DFT (r2SCAN) predicts that Ni2BeSi (space group Fm-3m) has an electron-phonon resistivity at 300 K of 7.9 μΩ cm.
DFT (r2SCAN) gives LiCo₂Si (space group Fm3̄m) an electron-phonon resistivity at 300 K of 3.6 μΩ cm.
DFT (PBEsol) predicts that TaMo (space group Cmmm) has an electron-phonon resistivity at 300 K of 5.6 μΩ cm.
DFT (PBEsol) gives Li₂CaAu₄ (space group I4/mmm) an electron-phonon resistivity at 300 K of 8.9 μΩ cm.
DFT (PBEsol) gives LaAuAl₄Ge₂ (space group R3̄m) an electron-phonon resistivity at 300 K of 19.0 μΩ cm.
DFT (PBEsol) predicts that Ni2SbTe2 (space group R3m) has an electron-phonon resistivity at 300 K of 28.3 μΩ cm.
DFT (r2SCAN) gives SrOsPH (space group P4/nmm) an electron-phonon resistivity at 300 K of 24.8 μΩ cm.
DFT (PBEsol) gives NiTe (nickel monotelluride) (space group R3̄m) an electron-phonon resistivity at 300 K of 17.9 μΩ cm.